HSE06 hybrid DFT predicts that a near-interface carbon interstitial in SiO2/4H-SiC(1-100) (located 0.6 Å inside the amorphous SiO2 layer from interface 2, coordinated by 1 O + 1 Si at charge +2 and by 3 Si at charge -2) (remark: one site in one model; its rebonding leaves an atom further out short of a bond; the defect moves or rebonds away from this site) has a net spin moment (charge state -2) of 0.00 μB, a length of the C atom's shortest bond, to Si (charge state -2) of 1.754 Å and an intrinsic atomic orbital (IAO) charge of the C atom (charge state -2) of -1.26 e.